First-principles data

At the PET-OMAD-S (machine-learned potential) level, a neutral vacant N site (Va(N)) (next to 1 Hf and 5 Ti) in HfN3Ti2 (I4/mmm, no. 139) (30-atom cell, from the pure elements) shows a defect formation energy of 3.0 eV.
At the r²SCAN+rVV10 level, a neutral vacant Li site (Va(Li)) (site 2 of 2) in AlGa2Li3S3Se3 (Cm, no. 8) (36-atom cell, from the pure elements) shows a defect formation energy of 2.8 eV.
According to SCAN, a neutral C vacancy (next to 3 Mo and 3 W) in TiWMoC2 (R3m) (35-atom cell, from the pure elements) (remark: doubtful: it includes the strain energy of another functional's geometry) has a defect formation energy of -0.9 eV.
At the PET-OMat-S (machine-learned potential) level, the neutral Sb self-interstitial (Sb(i)) in BaPtSb (P-6m2, no. 187) (24-atom cell, from the pure elements) shows a defect formation energy of 1.4 eV.
At the PW91 level, a neutral vacant Sc site (Va(Sc)) (site 2 of 3) in BiO6Sc3 (R3, no. 146) (40-atom cell, from the pure elements) (remark: doubtful: it includes the strain energy of another functional's geometry) shows a defect formation energy of 11.5 eV.
At the PBEsol level, a neutral Sn vacancy in HfSnO4 (Cmmm) (under -0.75% of biaxial strain in the (001) plane ({001} on the underlying tetragonal axes), 24-atom cell, from the pure elements) shows a defect formation energy of 10.5 eV.
At the PBEsol level, neutral C on the Si site (C(Si)) in C2MoSi (P63mc, no. 186) (32-atom cell, from the pure elements) (remark: doubtful: it includes the strain energy of another functional's geometry) shows a defect formation energy of 3.8 eV.
At the r2SCAN level, a neutral vacant O site (Va(O)) (next to 1 Nb, 1 Ru and 1 Ti) in NbO8Ru2Ti (Cmmm, no. 65) (24-atom cell, from the pure elements) shows a defect formation energy of 4.4 eV.